* MgIr₂Al₂ (P4/mbm, tetragonal): DFT-r2SCAN average Bader volume per Mg atom 6.2 Å³, average Bader volume per Ir atom 29.3 Å³, average Bader volume per Al atom 5.4 Å³
* Mg3Ag2Bi (P4/mmm): DFT-r2SCAN average Bader volume per Mg atom 7.2 Å³, average Bader volume per Ag atom 32.3 Å³, average Bader volume per Bi atom 39.8 Å³
* C₁₀H₁₈N₄O₆ (P1̄, triclinic): r²SCAN+rVV10 average Bader volume per C atom 6.6 Å³, average Bader volume per H atom 4.9 Å³, average Bader volume per O atom 16.8 Å³, average Bader volume per N atom 13.6 Å³
* C15HClF10N2O2 (Cmc21): r²SCAN+rVV10 average Bader volume per C atom 7.6 Å³, average Bader volume per H atom 4.9 Å³, average Bader volume per O atom 17.7 Å³, average Bader volume per N atom 10.6 Å³, average Bader volume per Cl atom 27.0 Å³, average Bader volume per F atom 15.4 Å³
* Hf2Ta3Si4 (P21/c): DFT-r2SCAN average Bader volume per Hf atom 14.2 Å³, average Bader volume per Ta atom 15.1 Å³, average Bader volume per Si atom 18.1 Å³
* Ta12O29(AsO4) (C2): DFT-r2SCAN average Bader volume per Ta atom 9.3 Å³, average Bader volume per As atom 7.3 Å³, average Bader volume per O atom 15.0 Å³
* NiRh₄Ir₄ (I4/mmm, tetragonal): DFT-r2SCAN average Bader volume per Ni atom 9.8 Å³, average Bader volume per Rh atom 13.2 Å³, average Bader volume per Ir atom 14.9 Å³
* Hf2Rh3 (C2/m): DFT-r2SCAN average Bader volume per Hf atom 12.5 Å³, average Bader volume per Rh atom 18.9 Å³
* SrCaY₂Se₄ (P2/m, monoclinic): r²SCAN+rVV10 average Bader volume per Sr atom 18.3 Å³, average Bader volume per Ca atom 14.1 Å³, average Bader volume per Y atom 16.3 Å³, average Bader volume per Se atom 34.7 Å³
* Ba₃ScB₉O₁₈ (P6₃/m, hexagonal): DFT-r2SCAN average Bader volume per Ba atom 24.3 Å³, average Bader volume per Sc atom 8.4 Å³, average Bader volume per B atom 1.5 Å³, average Bader volume per O atom 15.0 Å³
* La2Ru2Ga (Cmce): DFT-r2SCAN average Bader volume per La atom 22.6 Å³, average Bader volume per Ru atom 23.1 Å³, average Bader volume per Ga atom 18.5 Å³
* Li₂Sr₂UTe₅ (C2/m, monoclinic): r²SCAN+rVV10 average Bader volume per Li atom 4.0 Å³, average Bader volume per Sr atom 21.0 Å³, average Bader volume per U atom 22.8 Å³, average Bader volume per Te atom 48.4 Å³
* CuRhSe₂ (P2₁/m, monoclinic): DFT-r2SCAN average Bader volume per Cu atom 19.9 Å³, average Bader volume per Rh atom 15.6 Å³, average Bader volume per Se atom 23.8 Å³
* Ba6Pt2Se (R3): DFT-r2SCAN average Bader volume per Ba atom 45.1 Å³, average Bader volume per Pt atom 51.0 Å³, average Bader volume per Se atom 44.4 Å³
* ZrCo₄Pt (F4̄3m, cubic): DFT-r2SCAN average Bader volume per Zr atom 12.4 Å³, average Bader volume per Co atom 11.6 Å³, average Bader volume per Pt atom 19.7 Å³
* Tl₂ZnMnF₆ (Fm3̄m, cubic): r²SCAN+U average Bader volume per Tl atom 24.8 Å³, average Bader volume per Zn atom 8.5 Å³, average Bader volume per Mn atom 9.7 Å³, average Bader volume per F atom 13.1 Å³
* WNi₉Al₂ (P4/mmm, tetragonal): DFT-r2SCAN average Bader volume per W atom 13.1 Å³, average Bader volume per Ni atom 12.3 Å³, average Bader volume per Al atom 5.2 Å³
* SrPt2Ge (Pnma): DFT-r2SCAN average Bader volume per Sr atom 17.0 Å³, average Bader volume per Pt atom 23.6 Å³, average Bader volume per Ge atom 15.4 Å³
* FeIr₃ (Pm3̄m, cubic): DFT-r2SCAN average Bader volume per Fe atom 9.0 Å³, average Bader volume per Ir atom 15.4 Å³
* WMo₂Mn₅B₂ (P4/mbm, tetragonal): DFT-r2SCAN average Bader volume per W atom 16.2 Å³, average Bader volume per Mo atom 14.6 Å³, average Bader volume per Mn atom 10.5 Å³, average Bader volume per B atom 9.2 Å³
* Pb2PtF8 (C2/m): DFT-r2SCAN average Bader volume per Pb atom 21.0 Å³, average Bader volume per Pt atom 12.3 Å³, average Bader volume per F atom 15.3 Å³
* Ni12IrPt3 (P4/mmm): DFT-r2SCAN average Bader volume per Ni atom 10.3 Å³, average Bader volume per Ir atom 16.2 Å³, average Bader volume per Pt atom 16.7 Å³
* L21 Co₂VAl: DFT-r2SCAN average Bader volume per Co atom 15.8 Å³, average Bader volume per V atom 9.6 Å³, average Bader volume per Al atom 5.5 Å³
* Gd₂Co₃Zn₁₄ (R3̄m, rhombohedral): DFT-r2SCAN average Bader volume per Gd atom 18.1 Å³, average Bader volume per Co atom 13.5 Å³, average Bader volume per Zn atom 14.8 Å³